DFT results

| Formula | Space group | Theory | Remark | Energy of mixing ΔE<sub>mix</sub> (reference states: RbK<sub>2</sub>TeH and CsK<sub>2</sub>TeH, both in space group P4/mmm) [meV atom⁻¹] |
|---|---|---|---|---|
| CsRbK4Te2H2 | I4/mmm | DFT-LDA | doubtful: the cell and its end members may not have kept one structure | -0.113 |